Q: What does DFT-HSE06 give for the magnesium selenide MgSe (P6_3/mmc)?
A: The calculated least direct gap is 2.92 eV, the density is 3.49 g/cm³ and the energy above competing phases is 46 meV/atom.
Measurements on MgSe (cubic) find a density of 4.2 g/cm³. Measurements on MgSe (zinc blende, F-43m) find a band gap of 4.05 eV (300 K).

Q: What does DFT-HSE06 give for Al2CF2 (P-3m1)?
A: The calculated least direct gap is 2.19 eV.

Task: estimate the DFT-HSE06 result for the thallium indium sulfide TlIn5S8 (Cm).
Answer: calculated least direct gap 2.62 eV

Q: What does HSE06+D3 give for I2TeZn2 (R-3m)?
A: The calculated least direct gap is 0.82 eV and the density is 5.27 g/cm³.

Q: What does DFT-HSE06 give for Zr(BO3)F (Pmma)?
A: The calculated least direct gap is 5.56 eV, the density is 3.44 g/cm³ and the energy above competing phases is 9 meV/atom.

Q: What does DFT-HSE06 give for the potassium sodium titanium oxide KNaTiO3 (Cmcm)?
A: The calculated least direct gap is 5.46 eV.

Task: estimate the r2SCAN+rVV10 result for the lanthanum ruthenium iodide La2RuI2 (P-3m1).
Answer: calculated least direct gap 0.57 eV

Q: What does DFT-HSE06 give for the yttrium mercury sulfide Y2HgS4 (Fd-3m)?
A: The calculated least direct gap is 1.25 eV.